[r2SCAN meta-GGA] Pd3Sn on GaN(000-1): interface energy = 1.02 J/m²
[r2SCAN meta-GGA] Bi on AlAs(001): interface energy = 0.82 J/m²
[r2SCAN meta-GGA] Ti3Rh5 on InAlAs2(001): interface energy = 0.75 J/m²
[r2SCAN meta-GGA] NiSi2 on AlSb(001): interface energy = 0.84 J/m²
[r2SCAN meta-GGA] Pt3Si on c-BN(110): interface energy = 3.52 J/m²
[r2SCAN meta-GGA] Zr2Si on O-terminated diamond(100): interface energy = -4.72 J/m²
[r2SCAN meta-GGA] Ni on diamond(110): interface energy = 3.68 J/m²
[r2SCAN meta-GGA] PtSi on BeTe(001): interface energy = 0.99 J/m²
[r2SCAN meta-GGA] CoSi2 on Si(110), with F segregated at the interface: interface energy = 0.07 J/m²
[r2SCAN meta-GGA] TaPd3 on GaN(0001): interface energy = 1.74 J/m²
[r2SCAN meta-GGA] Ag3Sb on Ge(110): interface energy = 0.61 J/m²
[r2SCAN meta-GGA] Ni on GaN(10-10): interface energy = 2.19 J/m²
[r2SCAN meta-GGA] TaNi2Ga on c-BN(110): interface energy = 3.66 J/m²
[r2SCAN meta-GGA] NiP3 on InAs(110): interface energy = 0.92 J/m²
[r2SCAN meta-GGA] W on InGaAs2(110): interface energy = 1.83 J/m²
[r2SCAN meta-GGA] Re on 3C-SiC(110): interface energy = 2.65 J/m²